Calculated properties

1. gaseous CF3CN⁻, doublet, anion of: trifluoroacetonitrile: ωB97X-D3(BJ) most positive spin population of an individual carbon atom from Hirshfeld analysis 0.33, unpaired spin population on nitrogen from Hirshfeld analysis 0.51